Simulation summary

1. Zr3CoAl3Sn2(10-10) surface in P-62m, No. 189, 6.0 Å film: HSEsol (remark: doubtful: it includes the strain energy of another functional's geometry) surface energy σ 1.3 J/m^2
2. InWO4F in C2/m, P substituting for O (site 1 of 3), 1 in 16: HSE06 lattice constant a 9.146 angstrom, b-axis lattice constant 7.167 angstrom, c 9.160 angstrom, avg. dopant–NN distance 2.358 angstrom, relative change in volume per atom 1.917 %
3. Y2Au4ZnGa3 in P-4m2, No. 115, neutral vacancy on the Ga sublattice (5-fold site), 30-atom cell: r2SCAN average outward displacement of the defect's nearest neighbors -0.271 angstrom, maximum host-atom displacement Δr_max 0.513 angstrom
4. Pd8SbTe2 in C2/m, No. 12: r2SCAN atomic volume 17 Å³/atom
5. WAl3 in Pmm2, neutral W-on-Al antisite (site 2 of 3), 32-atom cell: r2SCAN average outward displacement of the defect's nearest neighbors -0.002 angstrom, maximum host-atom displacement Δr_max 0.060 angstrom
6. Mg3SeTe2 in Cc, No. 9: PBEsol bulk elastic modulus 40 GPa
7. Sr4Ir2O9 in P-3m1: r2SCAN E_f -2.1 eV atom⁻¹
8. CsFeCl4 in Pnma, neutral Li interstitial, 24-atom cell, from the pure elements: r²SCAN+rVV10 (remark: doubtful: it includes the strain energy of another functional's geometry) formation energy -2.2 eV
9. Nb5WMn4 in P4/mmm, (110) surface, 4.3 Å film: HSE06 near-Fermi-level density of states (DOS, window half-width ≈ 0.2 eV) 0.826 states/eV per atom
10. Mo2CoNi in I4/mmm, No. 139, neutral B interstitial, 32-atom cell: r2SCAN near-Fermi-level density of states (DOS, window half-width ≈ 0.4 eV) 0.681 states/eV per atom, spin polarisation of the electronic states near the Fermi level 23.50 %, total magnetization of the cell 9.826 Bohr magnetons, maximum site-projected spin moment 1.396 Bohr magnetons
11. chalcopyrite AGSe in I-42d, No. 122, Co on the Ag site, 1 in 8: HSE06 (remark: doubtful: the moment doesn't fit the electron count, so bands are partly filled on this k-mesh) calculated largest energy gap near the Fermi level 1.087 eV, calculated E_LUMO − E_HOMO 0.000 eV, total magnetization of the cell 2.25 Bohr magnetons, maximum site-projected spin moment 2.108 Bohr magnetons; vs observed: undoped AgGaSe2 (chalcopyrite, I-42d): band gap 1.8 eV (298 K, direct)
12. IrO2 in Pa-3, As substituting for O, 1 in 16: PBEsol near-Fermi-level density of states (DOS, window half-width ≈ 0.4 eV) 0.588 states/eV per atom
13. CuRu2PtZn in C2/c, No. 15: PET-OMAD-S (machine-learned potential) modulus of rigidity (Hill average) 86.16 GPa, Hill-averaged Young's modulus 229.2 GPa, frequency of the highest optical mode at Γ in the computed cell 252.9 cm⁻¹, mixing energy relative to Cu3PtZn and Ru3PtZn in the C2/c structure 105.1 meV/atom, ν_H 0.330, longitudinal wave velocity of the polycrystalline aggregate 5.092 km s⁻¹
14. tungsten diarsenide (WAs2) in C2/m, No. 12, Li on the W site, 1 in 12: r2SCAN substitution energy E_sub -0.5 eV
15. K2MgZrSe3S in Pm: r2SCAN θ_D from elastic constants 298.9 K
16. MgScZr2, (110) film, about 9 Å thick, with Cd for the outermost Mg: PBEsol work function Φ 3.6 eV